Computed values

PrOBr(001)/Cu3TaTe4(100) interface | r2SCAN+rVV10 | work of separation (WoS): 0.51 J/m^2 | shortest distance across the interface: 2.52 Å | interface dipole (ID): 0.23 eV